r2SCAN+rVV10 predicts that tetrakis(dimethylamido)hafnium adsorbed on a full inhibitor layer of (diethylamino)trimethylsilane (bound by SiMe3(NEt2) + H* → SiC3H9* + C4H11N; 2.5 per nm²), less one molecule per cell, on amorphous HfO2 with 6.7×10¹⁴ OH/cm² (1.19 nm² cell) (remark: not checked against measurements; one patch of a glass that a learned potential made) has an adsorption energy for molecular (undissociated) adsorption, negative if favourable of -1.04 eV.
PBEsol predicts that ferroelectric HfO2 (space group Pca2_1) doped with aluminum at 12.5% of the cation sites in clusters of neighboring atoms and compensated by vacancies at 3.12% of the oxygen sites (stress-free, Hf28Al4O62 cell, uniform polarization reversal with the polar and spacer layers swapping roles) (remark: not checked against measurements) has a switching barrier E_b of 71.5 meV per formula unit, an end-point energy difference of the switching path (final minus initial) at fixed dopant arrangement of 31.0 meV per formula unit and a spontaneous polarisation along c, taken as half the switched charge of 45.4 μC cm⁻².
ωB97M-V//ωB97X-D3(BJ) gives gaseous CF3COOH (name: trifluoroacetic acid) a contribution of oxygen 2p atomic orbitals to the molecular orbital that loses an electron on vertical ionization of 81 %, a contribution of fluorine 2p atomic orbitals to the molecular orbital that loses an electron on vertical ionization of 8 %, a contribution of carbon 2p atomic orbitals to the molecular orbital that loses an electron on vertical ionization of 6 % and a root-mean-square orbital radius r_rms of the electron removed by vertical ionization of 1.4 Å.
r2SCAN gives an In atom (bonded to 6 O; 2.53 Å from the defect) at interstitial H (charge -1; as a hydroxyl; nearest metals Zn at 2.5 Å, In at 2.5 Å, In at 2.5 Å, In at 2.7 Å and Zn at 2.9 Å) in amorphous 4:2:3 indium-gallium-zinc oxide (remark: such values missed their lab check, which had only other elements; a learned potential made the glass; it may ionize in a larger cell; metals trap two of the electrons, and in HSE06 such forms are almost never as stable as charge +1) a C_Q (e²qQ/h) of ¹¹⁵In of -91 MHz and an EFG asymmetry parameter η of 0.62.